DFT results

crystal; symmetry; system; theory; remark; result
ordered MnS0.5Te0.5; R-3m; -; PET-OMat-S (machine-learned potential); -; lowest zone-centre optic mode frequency (negative when imaginary) 92.64 cm^-1
Sc2YN3; I4/mmm; keeping the Sc2InN3 lattice; PBEsol; -; lowest zone-centre optic mode frequency (negative when imaginary) -94.70 cm^-1
rutile TiO2; -; -; PBEsol; doubtful: two programs disagree under PBEsol; lowest zone-centre optic mode frequency (negative when imaginary) 65.01 cm^-1
ordered In0.5Al0.5Sb; P3m1; uniaxially strained by +0.75% along [11-20]; r2SCAN; -; lowest zone-centre optic mode frequency (negative when imaginary) 39.77 cm^-1
BiScO3; P4mm; at 4 GPa; MACE-MPA-0 (machine-learned potential); -; lowest zone-centre optic mode frequency (negative when imaginary) -112.8 cm^-1
BiSbTe3; R3m; -2.25% (0001) biaxial strain, out-of-plane dimension fixed; CHGNet 0.3.0+D3(BJ) (machine-learned potential); -; lowest zone-centre optic mode frequency (negative when imaginary) 23.59 cm^-1
ordered Cd0.25Zn0.75Te; P3m1; (0001) biaxial strain, ε = -2.4%; PBEsol; -; lowest zone-centre optic mode frequency (negative when imaginary) 27.16 cm^-1
ordered In0.5Ga0.5N; R3m; -; revPBE+D3(BJ); -; lowest zone-centre optic mode frequency (negative when imaginary) 96.10 cm^-1
PbZnSSe; R3m; -; BLYP; -; lowest zone-centre optic mode frequency (negative when imaginary) 37.41 cm^-1
KTlI2; P-3m1; -; PBEsol; -; lowest zone-centre optic mode frequency (negative when imaginary) 41.40 cm^-1
ordered In0.4Ga0.6P; C2; -; PET-MAD-S 1.6+D3(BJ) (machine-learned potential); -; lowest zone-centre optic mode frequency (negative when imaginary) 89.70 cm^-1
YInGa2O6; P-3m1; -; MACE-MPA-0 (machine-learned potential); -; lowest zone-centre optic mode frequency (negative when imaginary) 90.40 cm^-1
ScInAl2N4; P4/mmm; -; r2SCAN; -; "lowest zone-centre optic mode frequency (negative when imaginary) -47.77 cm^-1; average ε∞ 6.812; directionally averaged long-wavelength refractive index 2.610"
TaV2N3; P-6m2; -; PET-OMat-S (machine-learned potential); -; lowest zone-centre optic mode frequency (negative when imaginary) 164.2 cm^-1
GaAl3As3Bi; R3m; -; PBEsol; -; lowest zone-centre optic mode frequency (negative when imaginary) 32.43 cm^-1
TiGeO4; F-43m; at 3 GPa; rigid-ion Morse (force field); -; lowest zone-centre optic mode frequency (negative when imaginary) -46.29 cm^-1
CoCu3; Fm-3m; -; PBE; -; lowest zone-centre optic mode frequency (negative when imaginary) 194.0 cm^-1
Os; P63/mmc; +1% biaxial strain in the (11-20) plane; LDA; -; lowest zone-centre optic mode frequency (negative when imaginary) 162.3 cm^-1
ordered Sn0.1Si0.4Ge0.5; I-4m2; -; r2SCAN; -; lowest zone-centre optic mode frequency (negative when imaginary) 56.95 cm^-1
ordered Ge0.5Si0.5O2; Cmmm; (001) biaxial strain, ε = +0.75%; PBE; -; lowest zone-centre optic mode frequency (negative when imaginary) 182.1 cm^-1
quartz (SiO2); P3121; (0001) biaxial strain, ε = +1.5%; PBEsol; -; lowest zone-centre optic mode frequency (negative when imaginary) 109.9 cm^-1
ordered W0.5Mo0.5S2; P-6m2; -; GFN1-xTB (tight binding); doubtful: it relaxed to a cell whose proportions differ from the given one's by over 8%; lowest zone-centre optic mode frequency (negative when imaginary) 22.70 cm^-1
Cu2ZnSnSe4; I-42m; at 2 GPa; PBEsol; -; lowest zone-centre optic mode frequency (negative when imaginary) 52.15 cm^-1
Rb2PbSnI6; P4/mmm; -; PET-MAD-S 1.6 (machine-learned potential); -; lowest zone-centre optic mode frequency (negative when imaginary) -29.74 cm^-1